At the B3LYP-D4/C-PCM level, the first transition state in the aqueous cleavage of the Hf-O bond of Hf(OH)F2-OHf(OH)3 (a cluster model of HfO2) by HF with H3O⁺ (3 further explicit waters, etchant at 1 mol/L, its parts already together, a path on which the metal first binds the new group; at this point: Hf-F forms) (remark: a structure keeps a stray imaginary mode) shows a Hf(central)–O(leaving) bond length of 1.964 Å, an imaginary frequency (absolute value) of 136 1/cm, a length of the partially formed Hf-F bond of 2.799 Å and an attack angle relative to the bond to the leaving group of 73 °.